First-principles data

At the DFT-HSE06 level, an aluminum substitutional on silicon adjacent to a phosphorus substitutional on silicon in hafnon (HfSiO$_4$) (charge -1, spin 1/2, about C1 symmetry, nucleus: Si with 4 O at 1.62 to 1.63 Å, 5.5 Å from the atom with the most spin) (remark: this charge is never the stable one; the isotropic part lacks core polarization) shows a principal ²⁹Si hyperfine value (smallest in size) of -1.42 MHz, a principal ²⁹Si hyperfine value (middle in size) of -1.50 MHz and a principal ²⁹Si hyperfine value (largest in size) of -2.08 MHz.

At the ωB97M-V/SMD//B3LYP-D4 level, the aqueous cleavage of the Si-N bond of SiF3-NHSiH3 (a cluster model of silicon nitride) by acetic acid (3 further explicit waters, etchant at 1 mol/L, associative path) (remark: this method missed its lab check; another of the molecules may react from a side branch more easily; ωB97M-V's Si-N barriers are far below those from measured etch rates) shows a log10 of the second-order Eyring rate constant per bond in L mol⁻¹ s⁻¹ (25 °C, dilute limit) of 8.9.

According to TASK on r2SCAN+rVV10 geometries, the short-circuited TiN(111)/Pca2_1-ZrO$_2$(001)/TiN(111) heterostructure with each electrode terminated by its Ti plane (8 cation planes thick, rock-salt TiN strained to fit the film, abrupt single-domain model, polarization counted from cubic fluorite, with 1/2 F added for each outermost cation at its top interface, polarized away from the top interface) (remark: not checked against measurements; a band edge is near the Fermi level in r2SCAN+rVV10, so carriers may spill into the film; electrons in the film probably pin an interface's barrier; a band edge is near the Fermi level in r2SCAN+rVV10, so carriers may spill into the film in the reference capacitor; electrons in the film probably pin an interface's barrier in the reference capacitor) has a shift of the top interface's electron barrier from the stoichiometric interface's of -0.08 eV.

According to rev-vdW-DF2, the Sb_2 cluster on a 1T-SnS$_2$ monolayer (unreacted with the surface) (remark: the same calculation in r2SCAN+rVV10 missed its lab check) has an energy of the heaped or upright form less the flat-lying form of 0.34 eV.

According to r2SCAN-D4//ωB97X-D3(BJ), the abstraction HfI$_4$(g) + SiCl$_3$(g) → HfI$_3$(g) + SiCl$_3$I(g) (remark: the same calculation in ωB97M-V missed its lab check on transition metals' reaction enthalpies; strong spin-orbit coupling is left out) has a reaction enthalpy at 298 K of 57.2 kJ/mol.

At the rev-vdW-DF2 on r2SCAN+rVV10 geometries level, one Zn atom on free-standing monolayer 1H-WSe2 with a vacancy of one W and all its six Se neighbours (remark: the same calculation in r2SCAN+rVV10 missed its lab check; the empty opening is metastable) shows a binding energy (at its deepest site, against the free atom, positive if bound) of 2.89 eV and an energy relative to an adatom on the pristine sheet (at its deepest site) of -2.75 eV.

According to DFT-r2SCAN, an added chlorine atom in amorphous TiSi (in one cell, at the highest saddle of the easiest endless path, with nearby atoms Ti 2.18, Ti 2.24, Ti 2.35 Å away, without zero-point energy) (remark: not checked against measurements; a site's energy may be too low, if the glass itself settled; a most stable site has a host atom moved to another place, and a lower one may have been missed; one hop may have a higher saddle; for H in metallic glasses such barriers are mostly above the measured ones; a learned potential made the glass) has an activation energy of diffusion of 3.08 eV.

At the DFT-PBEsol level, diffusion of Ag along the Σ3 (111) symmetric tilt grain boundary with a [1$\bar{1}$0] tilt axis in bcc Mo (remark: the same calculation in r2SCAN missed its lab check) shows an activation energy including any defect formation (along [1-10]) of 2.17 eV, an activation energy including any defect formation (along [11-2]) of 2.17 eV, an activation energy in the easiest direction minus the bulk's of -1.63 eV and an activation energy in the easiest direction minus the bulk's, plus the segregation energy of -2.78 eV.

At the HSE06+D3(BJ)//r2SCAN+rVV10 level, Al_4/ML-MoTe$_2$ (ML = monolayer) (unreacted with the surface) (remark: the same calculation in r2SCAN+rVV10 missed its lab check; the program warned about an electronic state) shows an energy of the heaped or upright form less the flat-lying form of 0.56 eV.

At the HSE06 (partly with r2SCAN force constants) + T-matrix and Boltzmann transport level, a nickel substitutional on gallium in α-Ga$_2$O$_3$ (R$\bar{3}$c, No. 167) (charge -1, 2 unpaired electrons, no free-carrier scattering, 1e20 defects/cm³, averaged over directions) (remark: the same calculation in r2SCAN missed its lab check on dopants that give free carriers; leaves out scattering by the defect's spin or reorientation) shows a lattice thermal conductivity at 300 K (with only the defect's mass change) of 14.7 W/(m K).

At the HSE06 ΔSCF on r2SCAN+rVV10 geometries level, a surface Zr atom (bonded to 6 O, and to C of the adsorbate; 1.1 Å below the adsorbate-free surface's top heavy atom) beside intact adsorbed CO on clean ($\bar{1}$11) face of ZrO$_2$ in the monoclinic phase (coverage 0.75 per nm²) (remark: its lab check passed, but had no case like this; less sure for a transition metal in a compound) shows a core-level Zr 3d5/2 binding-energy shift (relative to the substrate's own line) of 0.21 eV.

According to PW6B95-D3(BJ)//ωB97X-D3(BJ), the product complex for the gas-phase ligand-exchange reaction RuF₅ + TiCl₄ → RuClF₄ + TiCl₃F (quartet PES) (remark: not checked against measurements) has an enthalpy at 298 K relative to the separated reactants of -186.1 kJ/mol.

According to r2SCAN+rVV10, a loss peak (mostly the bend of NH bonded to two Si) in the infrared difference spectrum (after less before, reacting groups only, field normal to the surface, 20 cm-1 line width) of the step N-H* + HfBr4 → N-HfBr3* + HBr on β-Si$_3$N$_4$(0001) with surface densities of 6.0 nm⁻² for NH$_2$ and 6.0 nm⁻² for NH (1.5 nm² cell) (remark: not checked against measurements; the product may have lower forms) has an infrared intensity lost (per cell, as that of one line of the same height) of 35 km/mol.

According to HSE06 on r2SCAN geometries, an In atom (bonded to 6 O; 3.98 Å from the defect) at an O vacancy holding one H (charge +1; as H on metal; the missing O was bonded to 1 In, 1 Ga and 2 Zn; nearest metals Zn at 1.8 Å, Zn at 1.9 Å, In at 2.2 Å, Ga at 2.3 Å and Zn at 3.4 Å) in a-InGaZnO (In:Ga:Zn = 2:1:3) (remark: such values missed their lab check, which had only other elements; a learned potential made the glass) has a quadrupole coupling C_Q of ¹¹⁵In of 227 MHz.

According to PBEsol ΔSCF on r2SCAN+rVV10 geometries, an O atom (in O4Ru; bonded to Ru, and to Si of the surface; O-Ru 2.01 Å, O-surface Si 1.63 Å; one of 2 alike) of reacted RuO4 (inserted into a surface Si-Si bond) on adsorbate-free Si(100) with buckled Si-Si dimers in a p(2×2) arrangement (coverage 0.85 per nm²) (remark: not checked against measurements; other products may be lower) has a core-level O 1s binding-energy shift (relative to O bonded to Ru in gaseous RuO4) of -4.91 eV.

According to DFT-PBEsol, Cl diffusion along the Σ7 (111) twist grain boundary in fcc Cu (remark: the same calculation in r2SCAN missed its lab check) has a segregation energy from its most stable site in bulk Cu (negative if bound) of -0.56 eV.

According to PBEsol on r2SCAN geometries, a rhenium substitutional on tantalum in TaTiN$_2$ (I4$_1$/amd, No. 141) (an ordered alloy) (remark: not checked against measurements) has a solution energy (against bulk Re and bulk Ta) of 3.62 eV.

According to r2SCAN+rVV10//rev-vdW-DF2, the Hf(HI)NI₂* fragmentation step giving HfNI₂* + HI* on a HfN(100) slab with an Hf/N mixed termination (remark: the same calculation in rev-vdW-DF2 missed its lab check; freeing the products takes more than this barrier; a reactant or product has no intact minimum) has an activation barrier from the adsorbed reactant of 0.20 eV.

At the HSE06 + one-dimensional multiphonon theory level, Be on Ga's site next to Ca on Ga's site in wurtzite GaN (P63mc) (net spin 1 μB at charge -1 and 0 μB at charge -2) (remark: the pair isn't bound at some charges; from an extrapolated curve; other routes probably dominate; such values missed their lab check badly, and real capture can be far faster) shows a direct multiphonon capture cross-section at 300 K (hole capture at charge -2) of 1.1e-15 cm², a direct multiphonon capture cross-section at 150 K (hole capture at charge -2) of 8.9e-16 cm², a direct multiphonon capture cross-section at 450 K (hole capture at charge -2) of 1.8e-15 cm², a direct multiphonon capture coefficient at 300 K (hole capture at charge -2) of 1.1e-08 cm³/s and an activation energy of the capture cross-section near 300 K (hole capture at charge -2) of 0.03 eV.

According to r2SCAN on HSE06 geometries, Al on Hf's site next to N on O's site in HfO2 (Pca21) (charge +1, spin 1/2, on the O site with 3 Hf at a mean 2.10 Å, about C1 symmetry, nucleus: O with 3 Hf at 2.03 to 2.13 Å, 2.59 Å from the atom with the most spin) (remark: the electron may be partly the host's own) has a quadrupole coupling eQVzz/h of ¹⁷O of 1.61 MHz and a net spin on the atom (in its Voronoi cell) of 0.034 electrons.

At the r2SCAN+rVV10 level, GaAs(110) slab, initially bare, with F surface coverage of 5.9 atoms per square nanometre (1.35 nm² cell) (remark: a rebuilt layer, which a real surface needn't reach; from a provisional projection) shows a mean ICOHP of the intact back bonds to As before the modification (surface Ga bonded to 1 F of the added atoms) of -5.17 eV and a mean ICOHP of the intact back bonds to As after the modification (surface Ga bonded to 1 F of the added atoms) of -5.08 eV.

According to DFT-r2SCAN, an O atom (bonded to 2 In and 1 Ga; to 1 In and 2 Ga without the defect; 3.38 Å from the defect) at an O vacancy (charge +2; the missing O was bonded to 2 Ga; nearest metals Ga at 2.7 Å, Ga at 2.7 Å, Ga at 2.9 Å, Ga at 2.9 Å and Ga at 3.4 Å) in indium gallium oxide (amorphous, 1 In per 5 Ga) (remark: not checked against measurements; a learned potential made the glass; includes a lasting rearrangement of the glass; without the cell's charged background, about 0.2 eV higher per unit of positive charge; with the core hole its sign may differ) has an initial-state O 1s binding-energy shift (relative to its element's mean in the defect-free film) of -0.32 eV and an initial-state O 1s binding-energy shift (relative to the same atom without the defect) of -0.76 eV.

According to rev-vdW-DF2 on r2SCAN+rVV10 geometries, the reaction Ca-O + H2 → Ca-H + H-O of one molecule with one Ca-O bond in amorphous-phase CaMgSi$_2$O$_6$ (mean over 3 typical bonds) (remark: the same calculation in r2SCAN+rVV10 missed its lab check on reaction energies; a learned potential made the glass; the search is unsure in glasses with a metal; many such bonds gave no path; at some sites the attacked bond doesn't fully break; at some sites it includes a lasting rearrangement of the glass) has a reaction energy (from the free gas and the empty glass, negative if favourable) of 2.20 eV.

At the HSE06 on r2SCAN+rVV10 geometries level, a parallel bilayer of GaS in AbbA BccB stacking (under a vertical pressure of 1 GPa, sites lettered from the bottom, anions in capitals) (remark: not checked against measurements) shows a mean electrostatic potential at the upper layer's atoms minus the lower's of -11.2 mV.